Calculated properties

Measurements on undoped Cu2ZnSiS4 (orthorhombic, wurtzite-derived, Pmn21) find a band gap of 3.04 eV. Within LDA, Te substituting for Zn in Cu2ZnSiS4 (space group Pmn21) (1 in 4) is found to have a theoretical widest band gap in the vicinity of the Fermi level of 0.695 eV and a theoretical occupied-unoccupied gap of 0.695 eV.